compound & case & functional & remark & result \\
\hline
hydrogen incorporated at one Al lattice site 1.1 Å beneath the Al$_3$Ta(110) surface (Al-terminated) & H sits at the side of the vacancy, whose formation is included & rev-vdW-DF2 & this method missed its lab check on pure metals & substitution energy (H taken from gaseous ½ H2, Al returned to solid Al) 1.74 eV; ΔE$_{seg}$ (this site minus the equivalent site at 4.0 Å depth) -0.01 eV \\
Zr in place of one Ni atom 4.0 Å below the Ni/Si-terminated NiSi(111) surface & axes b < a < c & RPBE on rescaled rev-vdW-DF2 geometries & the same calculation in rev-vdW-DF2 missed its lab check on pure metals; metastable, as a structure with a displaced host atom lies lower & substitution energy ΔE$_{sub}$ (Zr source: solid Zr, Ni sink: bulk ferromagnetic Ni) 1.81 eV \\
Hf in place of one Cu atom in the top plane of the Cu(100) surface & - & rev-vdW-DF2 & this method missed its lab check on pure metals & energy to replace one copper atom with hafnium using the elemental solids as reservoirs 0.42 eV; ΔE$_{seg}$ (this site minus the equivalent site at 5.4 Å depth) 0.29 eV \\
RhAl(110) slab with one B atom substituted at the Al site 4.3 Å below its Al/Rh-terminated surface & - & BEEF-vdW on rescaled rev-vdW-DF2 geometries & the same calculation in rev-vdW-DF2 missed its lab check on pure metals & formation energy of substitutional B at the Al site relative to BH$_3$(g) − 3/2 H$_2$(g) and Al(s) 2.00 eV \\
W substituting for one Co atom at a depth of 4.1 Å in Al/Co-terminated CoAl(110) & - & r²SCAN+rVV10 on rescaled rev-vdW-DF2 geometries & the same calculation in rev-vdW-DF2 missed its lab check on pure metals; the slab may have a lower magnetic state & substitution energy ΔE$_{sub}$ (W source: solid W, Co sink: bulk ferromagnetic Co) 3.27 eV \\
Hf in place of one Ru atom 2.3 Å below the stepped Ru(10-15) surface & - & rev-vdW-DF2 & this method missed its lab check on pure metals & energy to replace one ruthenium atom with hafnium using the elemental solids as reservoirs -1.13 eV; ΔE$_{seg}$ (this site minus the equivalent site at 3.9 Å depth) -0.22 eV \\
Hf substituting for one Ta atom at a depth of 1.2 Å in Si-terminated TaSi$_2$(10$\bar{1}$2) & - & rev-vdW-DF2 & this method missed its lab check on pure metals & energy to replace one tantalum atom with hafnium using the elemental solids as reservoirs -0.39 eV; ΔE$_{seg}$ (this site minus the equivalent site at 4.2 Å depth) -0.36 eV \\
IrAl(110) slab with one N atom substituted at the Al site 4.4 Å below its Al/Ir-terminated surface & structural relaxation displaces nitrogen from the site & RPBE on rescaled rev-vdW-DF2 geometries & the same calculation in rev-vdW-DF2 missed its lab check on pure metals & formation energy of substitutional N at the Al site relative to NH$_3$(g) − 3/2 H$_2$(g) and Al(s) 6.34 eV \\